{"formula": "monoclinic barium azide", "sg": "P2_1/m", "case": "As_N (site 5 of 6), sublattice concentration 1/48", "xc": "r2SCAN", "remark": "doubtful: two programs disagree under PBEsol", "energy of substitution [eV]": 3.04}
{"formula": "monoclinic MgYAg6", "sg": "C2/m", "case": "Lu_Y, sublattice concentration 1/4", "xc": "MACE-MPA-0 (machine-learned potential)", "energy of substitution [eV]": -0.06}
{"formula": "cubic TiMo2Mn", "sg": "F-43m", "case": "vanadium atom occupying a Mn lattice site, sublattice concentration 1/8", "xc": "HSE06", "energy of substitution [eV]": -1.98}
{"formula": "monoclinic RbFeSe2", "sg": "C2/c", "case": "P_Se, sublattice concentration 1/16", "xc": "r2SCAN", "energy of substitution [eV]": 1.93}
{"formula": "MgAuCuO4", "sg": "Imma", "case": "Li substituting for Mg, 1 in 4", "xc": "r²SCAN+D3(BJ)-ATM+SOC", "remark": "doubtful: it includes the strain energy of another functional's geometry", "energy of substitution [eV]": 2.83}
{"formula": "monoclinic InGa3As2Sb2", "sg": "C2", "case": "Cd_Ga (site 2 of 2), sublattice concentration 1/12", "xc": "PBEsol+D3", "remark": "doubtful: it includes the strain energy of another functional's geometry", "energy of substitution [eV]": 0.78}
{"formula": "tetragonal MgWRh2", "sg": "P4/mmm", "case": "Ta_W, sublattice concentration 1/8", "xc": "LDA", "remark": "doubtful: it includes the strain energy of another functional's geometry", "energy of substitution [eV]": -0.79}
{"formula": "tetragonal Pt3Al", "sg": "P4/mbm", "case": "Sc_Pt (site 3 of 3), sublattice concentration 1/24", "xc": "PET-OMAD-S (machine-learned potential)", "remark": "doubtful: a label or description may not fit the structure that was computed", "energy of substitution [eV]": -1.95}
{"formula": "GaAl3P4", "sg": "Pmm2", "case": "Sn substituting for Al (site 1 of 2), 1 in 12", "xc": "PBEsol", "remark": "doubtful", "energy of substitution [eV]": 1.96}
{"formula": "trigonal HfZrTi4N6", "sg": "P3m1", "case": "C_N (site 2 of 6), sublattice concentration 1/24", "xc": "r2SCAN", "energy of substitution [eV]": 1.42}
{"formula": "orthorhombic Pb6Se5Te", "sg": "Pmmm", "case": "Br_Se (site 2 of 3), sublattice concentration 1/20", "xc": "PET-OMat-S (machine-learned potential)", "energy of substitution [eV]": -0.51}
{"formula": "orthorhombic Rb2Cu2STe", "sg": "Amm2", "case": "N_S, sublattice concentration 1/6", "xc": "r2SCAN", "energy of substitution [eV]": 3.84}
{"formula": "Hf3TiSe6Te2", "sg": "P2/m", "case": "I substituting for Se (next to 3 Hf), 1 in 24", "xc": "SCAN+rVV10", "remark": "doubtful: it includes the strain energy of another functional's geometry", "energy of substitution [eV]": 0.42}
{"formula": "Nb2AgF12", "case": "O substituting for F (site 3 of 6) in a sheet, 1 in 24", "xc": "PBEsol", "energy of substitution [eV]": 2.71}
{"formula": "trigonal ditantalum nitride", "sg": "P-31m", "case": "Sb_Ta, sublattice concentration 1/18", "xc": "r²SCAN+SOC", "remark": "doubtful: it includes the strain energy of another functional's geometry", "energy of substitution [eV]": 4.49}
{"formula": "tetragonal zinc aluminum telluride", "sg": "P-42m", "case": "In_Al, sublattice concentration 1/8", "xc": "PBEsol", "energy of substitution [eV]": 0.30}